[r2SCAN] TaMnCo4 (F-43m, no. 216): weight gain in the first step of sulfur uptake = 18.1 %
[r2SCAN] ScCu2As2 (P-3m1, no. 164): weight gain in the first step of sulfur uptake = 14.9 %